When hexagonal GaGdZn (P63/mmc) is calculated with r²SCAN, the shear modulus is 54.5 GPa, the Young's modulus is 132 GPa, the Poisson ratio is 0.21, the density is 7.92 g/cm³, the hydrostatic bulk modulus is 73.2 GPa and the universal anisotropy index is 0.93.